DFT results

* rhombohedral ordered In0.5Al0.5P0.75As0.25 [R3m, rhombohedral], neutral aluminum vacancy (next to 3 As and 1 P), 32-atom cell: DFT-r2SCAN (remark: doubtful) net spin magnetisation per cell 1.064 μ_B
* orthorhombic Cu2NiSn (001) [Cmcm, orthorhombic], 8.7 Å film: BLYP workfunction 4.13 eV